Simulation summary

Crystal  Case  Theory  Remark  Result
clean (100) surface of TiN  (benzene)(1,3-cyclohexadiene)ruthenium adsorbed, 1.16 nm² periodic slab model  r2SCAN+rVV10  the adsorbed molecule has a nearly broken bond  d_min(Ru_molecule–N_surface) 2.07 Å; d_min(H_molecule–Ti_surface) 1.95 Å; d_min(C_molecule–Ti_surface) 2.53 Å; percentage elongation of the most stretched Ru-C bond of the adsorbate 78 %; q_Bader of the adsorbed molecule -0.66 e
amorphous Si3N4 with 4.3 NH2 and 4.3 NH per nm²  RuO4 adsorbed on a full inhibitor layer of benzenethiol (bound by PhSH + NH2* → C6H5S* + NH3; 3.4 per nm²), less one molecule per cell,, 1.16 nm² cell  r2SCAN+rVV10  one patch of a glass that a learned potential made; the slab has a lower form  d_min(Ru_molecule–N_surface) 2.53 Å; height of the precursor's Ru relative to the undisturbed layer's topmost non-H atom -0.7 Å; q_Bader of the adsorbed molecule -0.21 e